Calculated properties

TaRhPdAg [Pmmm] by DFT-r2SCAN => lowest Γ-point phonon frequency excluding acoustic modes (imaginary reported as negative) 85.63 1/cm
IrMoTa2 [P4/mmm, #123], using the Ta2MoCo cell parameters by DFT-PBEsol (remark: doubtful: differences from other cells or methods may come from unequal k-meshes, smearings or other settings) => lowest Γ-point phonon frequency excluding acoustic modes (imaginary reported as negative) 120.9 1/cm
Al2Ga4InSb7 [R3m, #160] by DFT-PBEsol => lowest Γ-point phonon frequency excluding acoustic modes (imaginary reported as negative) 24.18 1/cm, average lattice thermal conductivity at 300 K 12.97 W/m-K, mean phonon thermal conductivity κph at 300 K, excluding phonon-isotope scattering 13.14 W/m-K
Ni2SnTa2 [Cmmm, #65] by PET-OMat-S (machine-learned potential) => lowest Γ-point phonon frequency excluding acoustic modes (imaginary reported as negative) 76.65 1/cm
Au2GaY3 [P4/mmm, #123], -0.75% uniaxial strain parallel to [100] by DFT-HSE06 => lowest Γ-point phonon frequency excluding acoustic modes (imaginary reported as negative) 48.50 1/cm
Ge5SnS5Te [P3m1], -3.6% biaxial strain in the (0001) plane by r2SCAN+rVV10 (remark: doubtful: it relaxed to a cell whose proportions differ from the given one's by over 8%) => lowest Γ-point phonon frequency excluding acoustic modes (imaginary reported as negative) 13.63 1/cm
Cl6CsNa2Rh [R-3, #148] by DFT-PBEsol => lowest Γ-point phonon frequency excluding acoustic modes (imaginary reported as negative) 38.59 1/cm, ⟨ε∞⟩ 2.813, mean long-wavelength refractive index 1.677, Δn (ne − no) -0.091
AuHg3Pt2 [P4/mmm, #123], at a pressure of 3 GPa by DFT-HSE06 => lowest Γ-point phonon frequency excluding acoustic modes (imaginary reported as negative) 35.44 1/cm
BiLaNi [F-43m, #216], [001], [110] shear strain component = +1.2% by PET-OMat-S (machine-learned potential) => lowest Γ-point phonon frequency excluding acoustic modes (imaginary reported as negative) 111.9 1/cm
Cu2Si [Immm, #71] by DFT (LDA) => lowest Γ-point phonon frequency excluding acoustic modes (imaginary reported as negative) 147.4 1/cm
Mg2O3Zn [Cc, #9], biaxial ε∥ = -2.4%, (001) plane by DFT-r2SCAN => lowest Γ-point phonon frequency excluding acoustic modes (imaginary reported as negative) 110.0 1/cm, ⟨ε∞⟩ 3.204, mean long-wavelength refractive index 1.790
Ge2PdSrZn [I-4m2, #119] by DFT-PBEsol => lowest Γ-point phonon frequency excluding acoustic modes (imaginary reported as negative) 45.78 1/cm, ab-plane electron-phonon resistivity at 300 K 22.86 micro-ohm cm, ρph(300 K) along c 15.23 micro-ohm cm, electron-phonon coupling parameter 0.434, electronic mean free path at T = 300 K 7.658 nm